ordered Zn0.5Cd0.5CO3 (space group R-3), neutral C vacancy, 40 atoms per supercell, pure elements as reference by r2SCAN (remark: doubtful) => E_f 10.03 eV
Au (space group Fm-3m), neutral C interstitial, 27-atom cell, from the pure elements by PET-OMat-S (machine-learned potential) => E_f 3.97 eV
Ge5SiN8 (space group Pm), neutral Cu interstitial, 28-atom cell, from the pure elements by LDA (remark: doubtful: it includes the strain energy of another functional's geometry) => E_f 3.27 eV
CuPt-ordered In0.5Ga0.5Sb, neutral Ga-on-Sb antisite (next to 1 Ga and 3 In), 28 atoms per supercell, pure elements as reference by PET-OMat-S (machine-learned potential) => E_f 1.04 eV
Co5 Pd1 (space group Cm), neutral Co vacancy (site 4 of 5), 36-atom simulation cell, Pd-rich chemical potentials by PBEsol => E_f 2.19 eV
Ge5 Si5 Ta2 W3 (space group Cm), neutral Si vacancy (next to 1 Ge, 4 Si, 4 Ta and 1 W), 45 atoms per supercell, pure elements as reference by PBE (remark: doubtful: it includes the strain energy of another functional's geometry) => E_f 2.75 eV
Al1 In1 Mg1 O4 (space group Imma), neutral Al-on-In antisite, 28 atoms per supercell, pure elements as reference by r2SCAN (remark: doubtful) => E_f -4.07 eV
indium antimonide (InSb) (space group P3m1), neutral In-on-Sb antisite, 36-atom simulation cell, Sb-rich chemical potentials by PBE => E_f 1.47 eV
ordered WS1.25Se0.75 (space group Cm), neutral Se vacancy (site 2 of 3), 24 atoms per supercell, pure elements as reference by MACE-MPA-0+D3(BJ) (machine-learned potential) => E_f 2.89 eV
Bi1 Co1 Zr1 (space group F-43m), neutral Bi-on-Zr antisite, 48 atoms per supercell, pure elements as reference by PBE => E_f 2.98 eV
MnPd2Li (space group Fm-3m), neutral Mn-on-Pd antisite, 32-atom cell, from the pure elements by PET-OMat-S (machine-learned potential) => E_f 1.73 eV
wurtzite aluminum arsenide, neutral As self-interstitial, 36-atom simulation cell, Al-rich chemical potentials by PBE => E_f 3.81 eV
Hf1 Ni2 Sb2 Sr1 (space group R3m), neutral Ni-on-Hf antisite, 24 atoms per supercell, pure elements as reference by PBEsol => E_f 2.82 eV
Br1 N3 Sn1 Ti2 (space group P4/mmm), neutral N vacancy (5-fold site), 28 atoms per supercell, pure elements as reference by revPBE (remark: doubtful: it includes the strain energy of another functional's geometry) => E_f 1.37 eV
Ga3 S4 Sb1 (space group I4/mmm), neutral S-on-Ga antisite (site 1 of 2), 32 atoms per supercell, pure elements as reference by PBE => E_f 1.22 eV
Si2 Sr1 Ti1 (space group Pmc2_1), neutral Si vacancy (4-fold site), 32 atoms per supercell, pure elements as reference by PET-OMat-S (machine-learned potential) => E_f 1.14 eV
Mg3 O1 Se5 Zn3 (space group R3), neutral Zn vacancy (site 2 of 3), 24 atoms per supercell, pure elements as reference by PET-OMat-S+D3(BJ) (machine-learned potential) => E_f 3.09 eV
chromium(III) fluoride (CrF3) (space group R-3c), neutral Cr self-interstitial, 32-atom simulation cell, F-rich chemical potentials by r2SCAN+rVV10 (remark: doubtful: it includes the strain energy of another functional's geometry) => E_f 14.80 eV
ordered W0.5Mo0.5Se1.5Te0.5 (space group P3m1), neutral W vacancy, 24 atoms per supercell, pure elements as reference by PET-MAD-S 1.6+D3(BJ) (machine-learned potential) => E_f 2.56 eV
As5 In6 P1 (space group P3m1), neutral In vacancy (site 1 of 6), 36 atoms per supercell, pure elements as reference by PBEsol (remark: doubtful) => E_f 3.19 eV
Cd1 O6 Sr5 (space group Pmmm), neutral interstitial Li atom, 24 atoms per supercell, pure elements as reference by PBE (remark: doubtful: it includes the strain energy of another functional's geometry) => E_f 1.40 eV
Bi4 Sn1 Te7 (space group P-3m1), neutral Te-on-Bi antisite (site 2 of 2), 36 atoms per supercell, pure elements as reference by LAK (remark: doubtful: it includes the strain energy of another functional's geometry) => E_f 1.39 eV
Mg1 O6 Zn5 (space group P3m1), neutral Zn vacancy (site 3 of 5), 36 atoms per supercell, pure elements as reference by PBE => E_f 5.37 eV
O7 Sc2 Sn2 (space group Fd-3m), neutral Sc self-interstitial, 44 atoms per supercell, pure elements as reference by PBEsol => E_f 3.06 eV